1. clean Mo(110), surface Mo atom (bonded to 10 Mo, and to N of the adsorbate; 0.1 Å above the adsorbate-free surface's top heavy atom; one of 2 alike) beside reacted Sn(NMe2)4 (split into C4H12N2Sn (on Mo) and 2 × C2H6N (on Mo)), adsorbed at an areal density of 0.89/nm²: r²SCAN on r²SCAN+rVV10 geometries (remark: other products may be lower) Mo Bader charge (ground state) 0.27 e, final-state partial charge on Mo from Bader analysis, including the charge of the core hole -0.19 e